Simulation summary

Q: What does DFT-r2SCAN give for interstitial Ni in TiVC (I-42d)?
A: The single-atom nickel binding energy in the host is -1.04 eV, the excess volume of the cell with one added Ni atom over the pristine cell is 7.4 Å3 and the total magnetic moment of the cell with one extra Ni atom relative to the pristine cell is 0.00 μB.

Task: estimate the DFT-r2SCAN result for interstitial Ni in Al3O3N (R-3m) (remark: with the framework broken).
Answer: single-atom nickel binding energy in the host -6.49 eV